Simulation summary

Q: What does PET-OMat-S (machine-learned potential) give for a lead-on-indium substitution in rhombohedral MgPd3In3 (R-3m) (1-in-12 replacement)?
A: The energy of substitution is 0.78 eV.

Task: estimate the HSE06+D3(BJ) result for neutral antisite tellurium on the antimony sublattice (site 2 of 2) in triclinic BiSb2GaTe6 (P1) (supercell of 30 atoms).
Answer: computed maximum gap around the Fermi energy 0.216 eV and computed energy gap between occupied and unoccupied states 0.000 eV

Q: What does HSE06 give for a film, in (110) orientation, of Cs2NaTiCl6 (~11 Å thick)?
A: The magnetic moment is 0.10 Bohr magnetons per atom.

Task: estimate the rVV10+SOC result for hexagonal VSe2 (P63/mmc).
Answer: DOS near EF (about ±0.4 eV) 0.574 states/eV per atom, largest atomic spin magnetic moment 0.900 Bohr magnetons and maximum absolute m_orb over all atomic sites 0.008 Bohr magnetons

Task: estimate the r2SCAN+D3(BJ) result for monoclinic In3P2As(100) (C2) (slab thickness = 12.6 Å).
Answer: surface energy γ 0.81 J/m^2

Task: estimate the HSE06 result for orthorhombic Sb2OS2(100) (Cmc21) (slab thickness = 3.9 Å) (remark: doubtful: the cells may differ in a second way, such as a distortion that only some of them made, so their differences needn't come from the stated change).
Answer: computed minimum direct band gap 2.296 eV

Q: What does r²SCAN give for a nanosheet of orthorhombic LuScS2Br2 (Pmm2) (layer count 1) (remark: doubtful)?
A: The conduction band minimum below the vacuum level is 4.43 eV.

Q: What does PBEsol+SOC give for tetragonal RbMnSe2(100) (I-4m2) (slab thickness = 5.9 Å) (remark: doubtful)?
A: The DOS near EF (about ±0.2 eV) is 0.441 states/eV per atom.

Q: What does rev-vdW-DF2 give for monoclinic W3MoGe2Si6 (Pm)?
A: The DOS near EF (about ±0.4 eV) is 0.156 states/eV per atom.

Task: estimate the r²SCAN result for the neutral iridium vacancy (site 3 of 4) in tetragonal Sc2ZrIr9 (P4/mmm) (relative to the pure elements, supercell of 24 atoms).
Answer: E_form 2.45 eV

Q: What does AM05 give for rhombohedral Mg2Pd4AuBi (R-3m) (remark: doubtful: it includes the strain energy of another functional's geometry)?
A: The heat of formation is -0.45 eV/atom.

Q: What does HSE06 give for monoclinic LaCoN3 (C2/m)?
A: The computed maximum gap around the Fermi energy is 1.414 eV and the computed energy gap between occupied and unoccupied states is 1.414 eV.

Task: estimate the r2SCAN+rVV10 result for a nanosheet of trigonal PtSnMoS6 (P312) (2-layer-thick film).
Answer: conduction band minimum below the vacuum level 5.59 eV

Q: What does HSE06 give for tetragonal Li2BaAs2 (I4/mmm)?
A: The computed band gap is 0.62 eV.

Task: estimate the HSE06 result for a tungsten-on-niobium substitution in monoclinic BiNbO4 (C2/c) (1-in-4 replacement).
Answer: computed maximum gap around the Fermi energy 1.893 eV, computed energy gap between occupied and unoccupied states 1.234 eV, total spin magnetic moment of the cell 1 Bohr magnetons and largest atomic spin magnetic moment 0.479 Bohr magnetons
In experiments on undoped BiNbO4 (phase not stated), the band gap is 2.6 eV.

Q: What does PBEsol give for Fe substituting for Ni in NiIn2Te4 (I-4) (1 in 5) (remark: doubtful: the cells may be in different spin or electronic states, so their differences needn't come from the stated change)?
A: The energy of substitution is 0.42 eV.

Task: estimate the HSE06 result for orthorhombic ZrNiSi2(100) (Cmcm) (slab thickness = 9.2 Å) (remark: doubtful: it includes the strain energy of another functional's geometry).
Answer: surface energy γ 1.92 J/m^2

Task: estimate the r²SCAN result for a nickel-on-niobium substitution in A15 Nb3Ge (1-in-24 replacement).
Answer: DOS near EF (about ±0.4 eV) 0.868 states/eV per atom

Q: What does r2SCAN-L give for trigonal MnCo2Fe3 (P-3m1)?
A: The magnetic moment is 2.14 Bohr magnetons per atom.

Task: estimate the r²SCAN result for trigonal Pb2CdSTe2(11-20) (P-3m1) (slab thickness = 13.0 Å) (remark: doubtful: the cells may differ in a second way, such as a distortion that only some of them made, so their differences needn't come from the stated change).
Answer: computed band gap 1.18 eV

Task: estimate the HSE06 result for the (100) surface of ThCuPO (P4/nmm) (7.7 Å film) (remark: doubtful: it includes the strain energy of another functional's geometry).
Answer: surface energy γ 1.48 J/m^2

Q: What does r²SCAN give for the neutral antimony vacancy in tetragonal Ga4P3Sb (I-42m) (supercell of 32 atoms)?
A: The average outward displacement of the defect's nearest neighbors is -0.184 Å and the max. displacement of host atoms is 0.194 Å.

Task: estimate the HSE06 result for NaNbS6 (Cc).
Answer: a 7.641 Å, cell length b 12.99 Å and cell length c 7.172 Å

Task: estimate the PBEsol result for ZnHfN2 (R-3m).
Answer: hole effective mass (harmonic mean over directions) 0.486 m₀, elastic tensor component C11 296.0 GPa, elastic tensor component C12 80.58 GPa, elastic tensor component C13 98.69 GPa and elastic tensor component C33 495.5 GPa

Task: estimate the r²SCAN result for monoclinic Al2Ga2Se3S2 (Cm).
Answer: avg. distance from Al to its 6 NNs 2.551 Å and avg. distance from Ga to its 6 NNs 2.670 Å

Q: What does HSEsol give for rhombohedral Cu7In6(10-11) (R-3m) (slab thickness = 4.4 Å)?
A: The WF is 4.27 eV.

Task: estimate the HSE06 result for the (010) surface of Pb5S2SeTe2 (Imm2) (12.4 Å film).
Answer: ionisation energy 4.76 eV

Task: estimate the PBEsol result for trigonal BaPbOsO6 (P312).
Answer: a 5.674 Å and cell length c 5.391 Å

Task: estimate the r²SCAN result for monoclinic Sn2Si5 (C2/m) (remark: doubtful: the gap is so narrow that the bands may be inverted).
Answer: hole effective mass (harmonic mean over directions) 0.174 m₀

Task: estimate the PBEsol result for tetragonal BaYPt2(110) (P4/mmm) (slab thickness = 10.1 Å).
Answer: surface energy γ 0.79 J/m^2

Q: What does AM05 give for TiNiAl3 (Cmcm) (remark: doubtful: it includes the strain energy of another functional's geometry)?
A: The enthalpy of mixing ΔH_mix from the I4/mmm end members Ti2Al3 and Ni2Al3 is 142.0 meV atom⁻¹.

Q: What does r²SCAN give for monoclinic Pb2HgO2Cl2(110) (C2/m) (slab thickness = 11.0 Å)?
A: The average nearest-neighbor distance is 2.363 Å, the slab thickness between the outermost nuclei is 10.21 Å and the separation of the closest pair of atoms is 2.028 Å.